Simulation summary

C vacancy near the interface of SiO2 on the polar faces of 4H-SiC (model 3), 3.2 Å into the 4H-SiC from interface 2, the C face, (000-1), of 4H-SiC against SiO2, at a site bonded to 4 Si / DFT (r2SCAN) (remark: one site in one model; includes a wider rearrangement of the stack; the carrier is trapped on other atoms nearby; involves a charge that breaks a bond of the interface's own; the same calculation in HSE06 missed its lab check) / effective correlation energy U (charge -1): -0.16 eV
extra Rh atom in amorphous phosphosilicate with eight Si per P, mean over cells' lowest sites / PBEsol on r2SCAN geometries (remark: not checked against measurements; the glass is a bond-switching model; inside a band) / transition level above valence band (+3/+2): -0.97 eV
OH-terminated α-cristobalite SiO2(101) with 4.9 OH nm⁻² as single silanols, reaction O-Ge(OEt)3* + H2O → O-Ge(OH)(OEt)2* + EtOH (co-reactant's ligand exchange; following O-H* + Ge(OEt)4 → O-Ge(OEt)3* + EtOH; the grafted Ge is bonded to one O of the surface), 1.63 nm² cell / r2SCAN+rVV10 / length of the new Ge-O bond in the product: 1.76 Å / length of the new H-O bond in the product: 0.98 Å
In2O3 (cubic, Ia-3) with a substitutional Cl content of 4.8×10²⁰/cm³ (1.04% of O lattice sites), periodic array of neutral dopants, at the undoped r2SCAN lattice / DFT (r2SCAN) (remark: not checked against measurements) / mean linear lattice strain if the cell were freed: 0.274 % / linear lattice strain per dopant density: 5.75 Å³ / calculated change in the band gap from the dopants' lattice strain alone: -0.047 eV
AlN with dual cation substitution by Zn (8.33%) and Ge (8.33%) in the layered-hexagonal (h-BN-type) phase, layers held planar, stress-free, one quasi-random Al40Zn4Ge4N48 cell / r2SCAN+rVV10 / volume per cation site: 19.85 Å³ / c/a ratio: 1.281
baddeleyite (zirconium dioxide), pair made of La at the Zr position and H at an interstitial site, charge -1, spin 1/2, about C1 symmetry, nucleus: Zr with 7 O at 2.04 to 2.26 Å, 3.34 Å from the atom with the most spin / DD-PBE0 on HSE06 geometries (remark: this charge is never the stable one) / net spin on the atom (in its Voronoi cell): 0.053 electrons
gaseous YCl2(OtBu), name: (tert-butoxo)dichloroyttrium / ωB97X-D3(BJ) / zero-point energy: 3.484 eV
porous low-k organosilicate glass (SiCOH) with two methyl groups per three Si atoms (simulated as Si27C18O45H54), reaction Si-O + H2S → Si-SH + H-O of one molecule with one Si-O bond, at the bond with the lowest transition state found / r2SCAN+rVV10 (remark: barely checked against measurements; the glass is a bond-switching model; probably about 0.2 eV too low, to judge by coupled cluster on molecules) / activation barrier (from the molecule's lowest state beside the bond): 1.81 eV
amorphous indium gallium zinc oxide with an atomic ratio of In:Ga:Zn = 2:3:1, O atom (bonded to 3 In and 1 Zn; 3.53 Å from the defect) at interstitial H (charge -1; as a hydroxyl; nearest metals Zn at 2.3 Å, Zn at 2.4 Å, Ga at 2.5 Å, Ga at 2.6 Å and Zn at 2.7 Å) / DFT (r2SCAN) (remark: such values missed their lab check; a learned potential made the glass; metals trap two of the electrons, and in HSE06 such forms are almost never as stable as charge +1) / quadrupole coupling C_Q of ¹⁷O: -2.12 MHz / field-gradient asymmetry η: 0.70
triclinic ordered GeSe0.75S0.25 in P-1, Bi at the Se position, an ordered alloy, on the 2i site with 3 Ge neighbours at a mean 2.57 Å / hybrid DFT (HSE06) (remark: a charge may not be stable; not checked against measurements) / highest stable charge: 1 e / lowest stable charge: -1 e
4H-silicon carbide, Mo at an interstitial site, 4H polytype, charge +1, spin 1/2, about C3v symmetry, nucleus: Mo with 6 Si at 2.19 to 2.57 Å and 6 C at 2.19 to 2.31 Å, part of the defect and with the most spin / DD-PBE0 on HSE06 geometries (remark: not checked against measurements) / quadrupole coupling eQVzz/h of ⁹⁵Mo: -4.10 MHz
S_Ru substitutional defect at the coincidence interface between RuAl(110) and O-terminated SiO2(0001) (α-quartz), one solute atom per 1.26 nm², matched at 10:6 surface cells, rotated by 0°, SiO2 strained by 1.1% and -1% / RPBE (remark: not checked against measurements; an idealized interface, with no sites tried inside the SiO2; the partner has distorted; the host has moments that may be an artifact; the interface was relaxed in a higher electronic state) / segregation energy from a substitutional site in bulk RuAl (negative if bound) (most stable site): -3.54 eV
the reaction IrO(hfac)* → IrO* + hfac* on Ir(100), hfac: hexafluoroacetylacetonate / rev-vdW-DF2 (remark: this method missed its lab check; the saddle is mainly another motion than the bond's breaking) / activation barrier from the adsorbed reactant: 0.43 eV
half-cell reaction [AsO3(C6H5O2)]²⁻(aq) + 2 H⁺(aq) + 2 e⁻ ⇌ [AsO(C6H4O2)(OH)]²⁻(aq) + H2O in water, ligand, in any protonation state: catecholate / PBE0-D3(BJ)/SMD//B3LYP-D4 with no outer waters (remark: the same calculation in ωB97M-V/SMD missed its lab check; the method's mean absolute error on like measurements is 0.38 V) / standard reduction potential vs SHE: 0.25 V
SiO2/GaN(1-100) stack, Si atom (bonded to 3 O at 1.65 to 1.67 Å and 1 Si at 2.44 Å; 1.3 Å from the defect's centre; 5.7 Å into the amorphous SiO2 from the interface) at an O vacancy (charge 0; 5.5 Å into the amorphous SiO2 from the interface) in a stack / HSE06 ΔSCF (remark: atoms' shifts narrowly missed their lab check; one small model of the interface; the frozen core made Si's shifts 12% too large in test molecules) / core-level Si 2p binding-energy shift (relative to the mean line inside the amorphous SiO2 without the defect): -0.12 eV
ordered Hf0.5Zr0.5O2 in Pc, pair made of Si at the Hf position and Ta at the Hf position, polar orthorhombic phase, Hf and Zr in alternate (001) planes, charge -1 / DFT (r2SCAN) (remark: such values missed their lab check) / initial-state O 1s binding-energy shift from the perfect crystal (one atom 1.4 Å from the defect's centre): -0.11 eV / initial-state O 1s binding-energy shift from the perfect crystal (one atom 1.6 Å from the defect's centre): -0.40 eV / initial-state O 1s binding-energy shift from the perfect crystal (one atom 2.1 Å from the defect's centre): 0.27 eV / initial-state O 1s binding-energy shift from the perfect crystal (one atom 2.6 Å from the defect's centre): -0.09 eV / initial-state O 1s binding-energy shift from the perfect crystal (one atom 2.7 Å from the defect's centre): 0.19 eV / initial-state O 1s binding-energy shift from the perfect crystal (one atom 2.8 Å from the defect's centre): 0.08 eV
bare Mo(110), band of the Mo-C stretch of CH3 bonded to Mo and Si (mixed with the skeletal bend at Si bonded to three C and three Mo; one mode per cell) at the reacting site before the step F* + SiMe3* → SiMe3F (earlier: SiMe3F dissociates at its bond to F), 1.1 nm² cell / rev-vdW-DF2 (remark: such values missed their lab check in r2SCAN+rVV10) / harmonic wavenumber: 326 cm-1
I-doped 2H-MoTe2 (P63/mmc) with 1% of Te sites substituted (2.6×10²⁰ cm⁻³), bulk layered crystal, periodic array of neutral dopants, at the undoped r2SCAN+rVV10 lattice, no spin-orbit coupling / TASK on r2SCAN+rVV10 geometries (remark: the same calculation in HSE06 missed its lab check) / optical effective mass along c (undoped host with as many electrons in rigid bands): 1.10 m_e / optical effective mass perpendicular to c (undoped host with as many electrons in rigid bands): 0.583 m_e
NiCl adsorbed on Al/Ni-terminated NiAl(110) precovered with 7.5 Cl per nm², 0.94 nm² cell / r2SCAN+rVV10//rev-vdW-DF2 (remark: the same calculation in rev-vdW-DF2 missed its lab check on clean surfaces) / formation energy (against Ni(s), HCl(g) and H2(g)): -0.05 eV / change in adsorption energy from the clean surface (positive if weaker): 0.34 eV
antipolar orthorhombic (Pbca) HfO2 with Ca on 6.25% of the cation sites and Nb on 12.5% of the cation sites, stress-free, one quasi-random Hf26Nb4Ca2O64 cell / r2SCAN+rVV10 (remark: not checked against measurements) / energy relative to the polar Pca21 phase: -17.2 meV per formula unit
zinc-blende GaAs in F-43m, Se on As's site next to interstitial H, net spin 0 μB at charge +2 and 1 μB at charge +1, in a metastable form at charge +1 / DD-r2SCAN (remark: one charge is never the lowest (negative U); the pair isn't bound at some charges; such barriers missed their lab check, and real ones can be far lower) / Marcus capture barrier (electron capture at charge +2): 0.01 eV / classical capture barrier from the configuration-coordinate curves (hole capture at charge +1): 0.22 eV / Marcus capture barrier (hole capture at charge +1): 0.23 eV
HfF4(100) surface, ligand transfer F* + HBr → Br* + HF, which hands Br to a top Hf atom (originally bonded to 6 F), 1.52 nm² cell / transition-state theory on HSE06-D3(BJ)//r2SCAN+rVV10 (remark: r2SCAN+rVV10 missed its lab check on barriers; a lower path may exist; the products lie above the transition state) / log10 of the rate of crossing the barrier in s⁻¹ (from the gas at 1 Torr, per free site, 150 °C): 2.1 / log10 of the rate of crossing the barrier in s⁻¹ (from the gas at 1 Torr, per free site, 250 °C): 2.1 / log10 of the rate of crossing the barrier in s⁻¹ (from the gas at 1 Torr, per free site, 350 °C): 2.1 / log10 of the rate constant of crossing the barrier in s⁻¹ (from the adsorbed state, 150 °C): 6.2 / log10 of the rate constant of crossing the barrier in s⁻¹ (from the adsorbed state, 250 °C): 7.4 / log10 of the rate constant of crossing the barrier in s⁻¹ (from the adsorbed state, 350 °C): 8.3
amorphous indium gallium zinc oxide with an atomic ratio of In:Ga:Zn = 1:3:2, Ga atom (bonded to 5 O; 3.73 Å from the defect) at an O vacancy with one H 2.5 Å away (charge -1; as H on metal; the missing O was bonded to 2 In, 1 Ga and 1 Zn; the metals nearest to the vacant site are In at 1.8 Å, In at 1.9 Å, Ga at 2.3 Å, Zn at 2.5 Å and Zn at 3.7 Å) / DFT (r2SCAN) (remark: not checked against measurements; a learned potential made the glass; metals trap two of the electrons, and in HSE06 such forms are almost never as stable as charge +1; without the cell's charged background, about 0.2 eV higher per unit of positive charge; with the core hole its sign may differ) / initial-state Ga 1s binding-energy shift (relative to its element's mean in the defect-free film): 0.39 eV / initial-state Ga 1s binding-energy shift (relative to the same atom without the defect): 0.05 eV
BF3 on clean AlN(10-10), coverage 1.08 per nm², intact / r2SCAN+rVV10 (remark: not checked against measurements; at best metastable, as a reacted form is lower in r2SCAN+rVV10; a bond of the surface opens) / adsorption energy (negative if bound): -0.56 eV
hydroxylated (-111) surface of monoclinic HfO2 with 2.3 terminal and 2.3 bridging OH groups per nm², F atom (bonded to Si, and to Hf of the surface) of intact adsorbed SiF2, coverage 0.76 per nm² / PBEsol ΔSCF on r2SCAN+rVV10 geometries (remark: not checked against measurements) / core-level F 1s binding-energy shift (relative to F bonded to Si in gaseous SiF2): -2.02 eV
Cl_O in amorphous In-Ga-Zn-O (In:Ga:Zn = 3:2:1), at an O site originally bonded to Ga at 1.88 Å, Zn at 1.98 Å, In at 2.36 Å, In at 2.58 Å / hybrid DFT (HSE06) (remark: a learned potential made the glass; not checked against measurements; one site in one model) / Fermi level, counted upwards from the conduction band minimum, at which the ion takes two electrons and parts into a neutral O vacancy and a distant ion (charge +1): 1.05 eV
AlH(CH3)2 adsorbed on θ-CuAl2(101) (Al/Cu-terminated) / rev-vdW-DF2 (remark: this method missed its lab check on binding energies) / harmonic free energy of adsorption at 10 Pa (200 °C): -0.09 eV / harmonic free energy of adsorption at 10 Pa (300 °C): 0.17 eV / harmonic free energy of adsorption at 10 Pa (400 °C): 0.42 eV
the reaction HCHO* → HCO* + H* on Rh(111) precovered with 9.9 CO per nm², 1.01 nm² cell / RPBE//rev-vdW-DF2 (remark: not checked against measurements) / reaction energy (each species adsorbed separately): -0.08 eV
a-GaZnO (Ga:Zn = 1:5), O atom (bonded to 1 Ga and 2 Zn at 1.81 to 1.99 Å), defect-free, quenched sample 7 / HSE06 on r2SCAN geometries (remark: such values missed their lab check; a learned potential made the glass) / quadrupole coupling C_Q of ¹⁷O: 3.98 MHz
CuInP2S6-type monolayer of CuLaP2S6, relaxed from a polar start, dipole pointing down / r2SCAN+rVV10 (remark: not checked against measurements; another form is lower than the polar one) / thickness between its outer atomic planes: 3.38 Å / out-of-plane 2D polarization (positive upward): -0.360 pC/m / electrostatic potential step (vacuum above minus below): -0.041 V
reaction of the OH⁻ anion with In(OH)2(H2O)–NHIn(OH)2(H2O) (model compound for InN) that cleaves the In–N linkage in water, 3 further explicit waters, etchant at 1 mol/L, hydrolysis / LC-ωPBE-D3(BJ)/SMD//B3LYP-D4 (remark: this method missed its lab check; the change with temperature is unreliable; the metal has fewer neighbors than in many solids, so may react far more easily than its film; the metal may hold too few waters; ωB97M-V's barriers on metals are below measured ones; forms with a further bridge, which can be much lower, were left out) / log10 of the Eyring rate per bond in s⁻¹ (80 °C, 1 mol/L of etchant): 3.2
attack of OH⁻, accompanied by N(CH3)4⁺, that cleaves the Si–Ge bond of SiH(OH)2-GeH3 (a molecular model of SiGe) in water, 3 further explicit waters, etchant at 1 mol/L, its parts already together, associative path / PBE0-D3(BJ)/SMD//B3LYP-D4 (remark: this method missed its lab check; the change with temperature is unreliable; ωB97M-V's barriers for Ge and SiGe are far above those from measured etch rates) / log10 of the Eyring rate per bond in s⁻¹ (80 °C, 1 mol/L of preassociated etchant): 5.7